Calculated properties

Mg2Pd2Sc in P-3m1, using the ScPd2In2 cell parameters | DFT-PBEsol | ρ_0λ along c: 10.56 10⁻¹⁶ Ω m²
PdRuSc2 in P4/mmm, using the Sc2RuNi cell parameters | DFT-PBEsol | ρ_0λ along c: 14.14 10⁻¹⁶ Ω m²
Ca2Cu3Y in P4/mmm | DFT (r2SCAN) | ρ_0λ along c: 17.62 10⁻¹⁶ Ω m²
AsP2Ta3 in P-6m2 | DFT (r2SCAN) | ρ_0λ along c: 39.93 10⁻¹⁶ Ω m²